a-HfO2 with an areal fluorine density of 6.7×10¹⁴ cm⁻², reaction Hf* + 4 F* + 3 Zn(C2H5)2(g) → Hf vacancy + HfF(C2H5)3(g) + 3 ZnF(C2H5)(g) at a top Hf atom (originally bonded to 5 F and 1 O), lateral cell area of 1.19 nm² by r2SCAN+rVV10 (remark: this method missed its lab check on which materials etch; one patch of a glass that a learned potential made; the surface is metastable, as it has a lower form) → net reaction energy per atom removed 7.83 eV
SiCl2CH3* → CH3* + SiCl2* on Co/Si-terminated CoSi(100) by rev-vdW-DF2 → length of the breaking C-Si bond in the transition state 2.52 Å, magnitude of the imaginary frequency at the transition state in the rigid-slab approximation 152 cm-1, net Bader charge of the adsorbate at the transition state -0.18 e, ΔE_ZPE‡ for the forward reaction -0.03 eV
amorphous oxide with a metal composition of In:Ga:Zn = 5:1:6, O atom (neighbours In at 2.08 Å (which has 5 O), Ga at 2.09 Å (5 O), In at 2.12 Å (5 O), Zn at 2.14 Å (5 O)), defect-free, melt-quenched sample 4, broadened by 1 eV, energy scale aligned to the experimental peak of ZnO by r2SCAN with half a core hole (remark: not checked against measurements; a learned potential made the glass) → O K-edge absorption intensity at the top of peak 1 of 3 (as a cross section) 1.12 Mb, cross section at the 2nd of 3 maxima in the O K-edge NEXAFS 0.91 Mb, peak absorption cross section σ_peak at the oxygen K edge (3rd peak out of 3) 0.45 Mb
Cl_O defect in melt-quenched amorphous InGaZnO4 (quench rate: 270 K/ps), site-averaged by HSE (remark: a learned potential made the glass; not checked against measurements; the sites that gave a value needn't be typical) → reaction energy ΔE for V_O (charge 0) + ½Cl2 → filled site (charge +1) with EF at the conduction band minimum (negative if favourable) -1.72 eV, reaction energy ΔE for V_O (charge +2) + ½Cl2 → filled site (charge +1) with EF at the conduction band minimum (negative if favourable) -1.93 eV
O2(ads) on CH2CHCH2-precovered Ir(111) with a CH2CHCH2 areal density of 2.9 × 10^14 cm⁻², simulation cell of 1.03 nm² in the surface plane by RPBE//rev-vdW-DF2 (remark: the same calculation in rev-vdW-DF2 missed its lab check on clean surfaces) → E_ads (negative if bound) -0.84 eV, change in adsorbate binding energy from the clean surface (positive = weakened, negative = strengthened) 0.03 eV
Si0.5Ge0.5(100)-(2×1) surface, each dimer atom capped by one H, etch step (*Ge)2(*SiH)GeH + H2O(g) → (*Ge)2(*SiH)Ge(OH) + H2(g) (H2O replacing H), lateral cell area of 1.22 nm² by r2SCAN+rVV10 (remark: not checked against measurements; one random arrangement of the alloy) → initial-state adsorption energy E_ads (negative values indicate binding) -0.26 eV, E_rxn, isolated reactants to isolated products 0.00 eV, reaction energy to the adsorbed products, referenced to the separated reactants, excluding desorption -0.07 eV, desorption energy of the product molecule 0.07 eV
bcc molybdenum, substitutional indium atom by RPBE (remark: the same calculation in PBEsol missed its lab check) → defect relaxation volume 4.4 Å³, strain derivative of the formation energy under tensile biaxial strain in the (110) plane -76 meV/%, dE_f/dε (uniaxial stress ∥ [100], tensile ε > 0) -34 meV/%
vapor-phase elimination of atomic F from RuF2(CO)2 to give RuF(CO)2 by ωB97M-V//ωB97X-D3(BJ) (remark: not checked against measurements; a ground state's spin is unsure) → bond dissociation energy at 0 K 3.31 eV
electron-induced loss of a singly charged bromine cation from gas-phase TaCl2Br3 leaving neutral TaCl2Br2 and 2 free electrons by r2SCAN-D4//ωB97X-D3(BJ) (remark: not checked against measurements) → minimum energy thermochemically required for the reaction at 0 K 14.87 eV
atomic Ni adsorbed on Ni/Si-terminated NiSi(111), simulation cell of 1.16 nm² in the surface plane by optB88-vdW//rev-vdW-DF2 (remark: not checked against measurements; the surface itself rearranges; at best metastable in rev-vdW-DF2; lies above a mixture of thinner and denser layers in rev-vdW-DF2; may be far too high, as forms that rebuild the surface were set aside) → ΔEf per adsorbate at 15.5 nm^-2 vs. Ni(s), mean 0.00 eV
aqueous reaction H2O + H4O6Si2 (SMILES O[Si]1(O)O[Si](O)(O)O1) → Si(OH)3(OSi(OH)3), 1 M in pure H2O, no dissociation, no explicit solvent waters by r2SCAN-D4/SMD//B3LYP-D4 (remark: checked against only a few measurements) → ΔG at 25 °C -78.4 kJ/mol
the gas-phase abstraction WF6 + H → WF5 + HF by r2SCAN-D4//ωB97X-D3(BJ) (remark: the same calculation in ωB97M-V missed its lab check on transition metals' reaction enthalpies; strong spin-orbit coupling is left out) → ΔH_rxn at 298 K -19.5 kJ/mol
P substituting for Sc at the Σ11 (113)[1-10] symmetric tilt grain boundary in L12 Al3Sc, 0.9 solute atoms per nm² by r2SCAN + Landauer transport (remark: this method missed its lab check on pure metals' clean boundaries; may not be converged) → solute contribution to the specific grain boundary resistance -0.23 fΩ m², specific resistance 1.51 fΩ m², mean electron reflectance 46.3 %, Landauer G/A 0.3069 ×10¹⁵ S/m²
P-doped silica glass (PSG, atomic P/Si = 1/8, Si32P4O74 supercell), reaction Si-O + HF → Si-F + H-O of one molecule with one Si-O bond, single 1.63 Å bond picked for low TS energy, attacked Si 4-fold coordinated by O, leaving O 2-fold coordinated by Si, bond angle at that O 127° by r2SCAN+rVV10 (remark: barely checked against measurements; the glass is a bond-switching model; probably about 0.2 eV too low, to judge by coupled cluster on molecules) → barrier height ΔE‡ relative to the infinitely separated molecule and glass 0.42 eV, energy barrier relative to the most stable pre-reaction complex at the bond 0.88 eV
MFM capacitor at 0 V (ferroelectric: tetragonal P4mm BaTiO3 (001), both electrodes: Ir (001)), 16 cation planes thick, ending in TiO2 below and BaO above, fcc Ir strained to fit the film, abrupt single-domain model, polarized away from the top interface, planes counted from the interface that the polarization points away from by r2SCAN+rVV10 (remark: not checked against measurements) → out-of-plane polar cation–anion displacement in cation layer 13 0.08 Å, out-of-plane polar cation–anion displacement in cation layer 14 0.09 Å, out-of-plane polar cation–anion displacement in cation layer 15 0.05 Å, out-of-plane polar cation–anion displacement in cation layer 16 0.12 Å
gaseous CuCp(CNMe), name: (cyclopentadienyl)(methyl isocyanide)copper by ωB97M-V//ωB97X-D3(BJ) → C 2p character of the vertically ionized orbital 79 %, Cu 3d character of the vertically ionized orbital 17 %, root-mean-square orbital radius r_rms of the electron removed by vertical ionization 1.9 Å
CH3O(ads) → HCHO(ads) + H(ads) on the Rh(111) surface by harmonic transition-state theory on r2SCAN+rVV10//rev-vdW-DF2 (remark: the same calculation in rev-vdW-DF2 missed its lab check on barriers; the slab's lower magnetic state isn't used) → log10 of the rate constant of the forward reaction in s⁻¹ at 200 °C 8.2, log10 of the rate constant of the forward reaction in s⁻¹ at 300 °C 9.0, log10 of the rate constant of the forward reaction in s⁻¹ at 400 °C 9.5, log10 of the reverse rate constant in s⁻¹ at 300 °C, per site at unit coverages 6.6
a shorted capacitor of tetragonal (P4mm) BaTiO3 (001) between RuO2-ended SrRuO3(001) electrodes, 17 cation planes thick, ending in BaO, cubic perovskite SrRuO3 strained to fit the film, abrupt single-domain model, with Pb in place of all the outermost cations at its top interface, polarized toward the top interface by r2SCAN+rVV10 (remark: the same calculation in HSE06 missed its lab check; sensitive to spin) → EC − EF at the interface that the polarisation points away from 1.09 eV, electron SBH at the interface on the head side of the polarization vector 0.36 eV, p-type SBH (polarization away from the interface) 1.12 eV, EF − EV at the interface that the polarisation points towards 1.85 eV
CaPtIn2 (No. 63), structure optimized with r2SCAN, axes chosen so that b > c > a by r²SCAN → average Fermi velocity 7.64 ×10⁵ m/s
O vacancy binding two H atoms in amorphous In-Ga-Zn-O (In:Ga:Zn = 5:1:3), electron chemical potential at the CBM, 6 sampled sites that can bind excess electrons by r²SCAN (remark: a learned potential made the glass; not checked against measurements) → percentage of sites with q = +2 as the lowest-energy charge state 100 %
gas-phase dissociation Ti(CH2SiMe3)Cl3 → TiCl3 + CH2SiMe3 by PBE0-D3(BJ)//ωB97X-D3(BJ) (remark: not checked against measurements) → bond dissociation energy at 0 K 2.35 eV
an isolated pair of neutral O and Tc atoms, lowest electronic state found, relative to the separate atoms by scalar-relativistic r2SCAN (remark: not checked against measurements; r2SCAN's free Tc atom has a configuration that isn't the lowest in CCSD(T)) → pair potential V(r) at r = 0.8 Å 113.1 eV, pair potential V(r) at r = 0.9 Å 61.26 eV, pair potential V(r) at r = 1 Å 32.48 eV, pair potential V(r) at r = 1.1 Å 15.94 eV, pair potential V(r) at r = 1.2 Å 6.223 eV, pair potential V(r) at r = 1.3 Å 0.595 eV
an isolated pair of neutral Y and Te atoms, lowest electronic state found, head-on collision, by centre-of-mass energy by scalar-relativistic MP2 (remark: not checked against measurements) → minimum interatomic separation R_min in a collision at 1 eV 2.038 Å, minimum interatomic separation R_min in a collision at 3 eV 1.967 Å, minimum interatomic separation R_min in a collision at 10 eV 1.806 Å, minimum interatomic separation R_min in a collision at 100 eV 1.242 Å, minimum interatomic separation R_min in a collision at 300 eV 0.957 Å, minimum interatomic separation R_min in a collision at 1000 eV 0.702 Å
Cl atom transfer from adsorbed MoCl3 to the Si-terminated Mo5Si3(110) surface, leaving MoCl2* by r2SCAN+rVV10//rev-vdW-DF2 (remark: this method puts whole depositions too far uphill) → reaction energy E_rxn, non-interacting separate adsorbates -0.28 eV